DFT results

With r²SCAN ΔSCF, we obtain for an O atom (neighbours Zn at 1.86 Å (which has 3 O), Ga at 1.87 Å (4 O), Ga at 1.89 Å (4 O); 3.33 Å from the defect) at an O vacancy (charge +2; the missing O was bonded to 2 In and 1 Ga; nearest metals In at 2.3 Å, In at 2.3 Å, Ga at 3.2 Å, Ga at 3.3 Å and Ga at 3.3 Å) in a-In–Ga–Zn–O with cation ratio In:Ga:Zn = 1:1:2 (remark: not checked against measurements; a learned potential made the glass; includes a lasting rearrangement of the glass; without the cell's charged background, about 0.2 eV higher per unit of positive charge) an O 1s core-level shift (CLS) from the mean O binding energy in the pristine film of 0.97 eV. With r²SCAN ΔSCF on HSE06 geometries, we obtain for an O atom (bonded to 2 Si at 1.61 to 1.62 Å with an angle of 138°; 2.2 Å from the defect's centre; 1.8 Å into the amorphous SiO2 from the interface) at a Si dangling bond (backed by two O and one Si) with added Cl (charge 0; 1.8 Å into the amorphous SiO2 from the interface) in a stack of SiO2 on Si(110) (remark: atoms' shifts narrowly missed their lab check; one small model of the interface) a core-level shift (CLS) of O 1s from its mean binding energy inside the pristine (defect-free) amorphous SiO₂ of -0.44 eV. Calculations on an O atom (neighbours Zn at 1.97 Å (which has 4 O), Zn at 2.03 Å (4 O), Zn at 2.03 Å (4 O), Zn at 2.12 Å (4 O); 2.58 Å from the defect) at interstitial H (charge -1; as H on metal; nearest metals Zn at 1.5 Å, Zn at 2.0 Å, Zn at 2.7 Å, Zn at 2.8 Å and Zn at 3.0 Å) in amorphous Ga-Zn oxide (Ga:Zn = 1:5) with HSE06 ΔSCF on r²SCAN geometries (remark: not checked against measurements; a learned potential made the glass; usually not the lowest form at this charge; without the cell's charged background, about 0.2 eV higher per unit of positive charge) yield an O 1s core-level shift (CLS) from the mean O binding energy in the pristine film of -0.62 eV. With r²SCAN ΔSCF, we obtain for the O atom (of those within 4 Å) whose 1s level changes most at an O vacancy (charge +2) in a-In–Ga–Zn–O with cation ratio In:Ga:Zn = 10:1:1 (remark: not checked against measurements; a learned potential made the glass; without the cell's charged background, about 0.2 eV higher per unit of positive charge; some sites aren't minima in HSE06; some sites include a lasting rearrangement of the glass) a mean O 1s core-level binding-energy shift over 33 sites (relative to the O mean in the defect-free film) of 0.28 eV, an O 1s core-level binding energy shift relative to the O average in the defect-free film (minimum over 33 sites) of -1.05 eV, a maximum ΔEB(O 1s) over 33 sites, referenced to the mean for O in the defect-free film of 1.12 eV, a mean O 1s core-level binding-energy shift over the 3 sites bonded to 2 In, 1 Ga and 1 Zn (relative to the O mean in the defect-free film) of 0.44 eV, an average O 1s binding energy shift of the 6 O atoms coordinated by 3 In, with respect to the O average in the defect-free film of 0.09 eV and a ΔEB(O 1s) averaged over the 8 sites with a first coordination shell of 3 In and 1 Zn, measured from the mean O value in the film without defects of 0.36 eV. With r²SCAN ΔSCF on r²SCAN+rVV10 geometries, we obtain for an O atom (in Cl2HOSi; bonded to H and Si; donating an H bond to O) of the adsorbed product of the step O-SiCl3* + H2O → O-SiCl2(OH)* + HCl (earlier: SiCl4 binds at O-H and loses Cl as HCl) on amorphous InGaZnO4 with 6.9 OH per nm² (coverage 0.86 per nm²) (remark: not checked against measurements; one small patch, and a learned potential made the glass; the surface is metastable, as it has a lower form; the product may have lower forms) a XPS chemical shift of O 1s vs. O bonded to 2 H in H₂O(g) of -3.05 eV, an initial-state component of the O 1s binding energy shift with respect to O coordinated by 2 H atoms in gaseous H₂O of -0.49 eV and a screening contribution to the O 1s binding energy shift with respect to O bound to 2 H atoms in gaseous H₂O of -2.56 eV. With HSE06 ΔSCF on r²SCAN+rVV10 geometries, we obtain for an O atom (bonded to O, and to Ga and In of the surface) of intact adsorbed O2 on clean In₀.₅Ga₀.₅As(110) surface (θ = 0.69 nm⁻²) (remark: not checked against measurements; the alloy is an ordered stand-in; a bond of the surface opens; less sure, as electrons probably drifted into a level that the hole pulls down) a XPS chemical shift of O 1s vs. O bonded to 2 H in H₂O(g) of -3.60 eV. Calculations on an O atom (bonded to 1 Si at 1.71 Å and 2 Hf at 2.11 to 2.17 Å; 3.4 Å from the defect's centre; at the interface) at interstitial H (charge +1; 1.5 Å into the amorphous SiO2 from the interface) in a stack of monoclinic HfO2(001) on amorphous SiO2 with PBEsol ΔSCF on HSE06 geometries (remark: atoms' shifts narrowly missed their lab check; one small model of the interface) yield a defect-induced shift in the O 1s binding energy of the same atom of 0.18 eV, an initial-state term of ΔEB(O 1s) relative to the same atom in the defect-free model of 0.22 eV and a final-state component of the O 1s CLS vs. the same atom in the defect-free cell of -0.04 eV. Calculations on an O atom (bonded to 3 Al at 1.72 to 1.87 Å; 3.0 Å from the defect's centre; 2.9 Å into the amorphous Al2O3 from the interface at the Ga face (0001) of GaN) at interstitial H (charge -1; 4.2 Å into the amorphous Al2O3 from the interface at the Ga face (0001) of GaN) in a stack of Al2O3 on GaN(0001) with r²SCAN ΔSCF on HSE06 geometries (remark: atoms' shifts narrowly missed their lab check; one small model of the interface; the glass has partly ordered) yield a defect-induced shift in the O 1s binding energy of the same atom of -0.49 eV. With PBEsol ΔSCF on r²SCAN+rVV10 geometries, we obtain for an O atom (bonded to C and Si; one of 3 alike) of intact adsorbed (3-aminopropyl)triethoxysilane on adsorbate-free Cu(111) (θ = 0.67 nm⁻²) (remark: not checked against measurements; the hole is probably overscreened in this small cell) a core-level O 1s binding-energy shift (relative to O bonded to C and Si in gaseous APTES, after adding the adsorbate-free surface's work function) of -0.26 eV. Calculations on an O atom (of a hydroxyl; neighbours In at 2.19 Å (which has 5 O), In at 2.28 Å (6 O), In at 2.32 Å (5 O); H at 0.978 Å; 0.98 Å from the defect) at interstitial H (charge -1; as a hydroxyl; nearest metals In at 2.4 Å, In at 2.7 Å, In at 2.7 Å, In at 3.3 Å and In at 3.4 Å) in non-crystalline In-Zn oxide of metal composition In:Zn = 2:1 with LAK ΔSCF on r²SCAN geometries (remark: a learned potential made the glass; it may ionize in a larger cell; metals trap two of the electrons, and in HSE06 such forms are almost never as stable as charge +1; without the cell's charged background, about 0.2 eV higher per unit of positive charge) yield an O 1s core-level shift (CLS) from the mean O binding energy in the pristine film of 1.81 eV. Calculations on an O atom (bonded to C, and to In of the surface) of intact adsorbed HCOOH on hydroxylated cubic bixbyite In₂O₃(111) (3.4 bridging OH/nm²) (θ = 0.56 nm⁻²) with PBEsol ΔSCF on r²SCAN+rVV10 geometries (remark: not checked against measurements; at best metastable, as a reacted form is lower) yield an O 1s binding energy minus that of O bonded to C in gaseous HCOOH of -3.73 eV. Calculations on an O atom (of a hydroxyl; neighbours Zn at 1.93 Å (which has 4 O), Ga at 1.94 Å (6 O); H at 0.973 Å; 0.97 Å from the defect) at interstitial H (charge -1; as a hydroxyl; nearest metals Zn at 2.3 Å, Ga at 2.4 Å, Zn at 2.9 Å, Ga at 2.9 Å and Ga at 3.1 Å) in amorphous Ga-Zn oxide (Ga:Zn = 2:1) with r²SCAN ΔSCF (remark: a learned potential made the glass; metals trap two of the electrons; includes a lasting rearrangement of the glass; without the cell's charged background, about 0.2 eV higher per unit of positive charge) yield an O 1s core-level shift (CLS) from the mean O binding energy in the pristine film of 0.68 eV.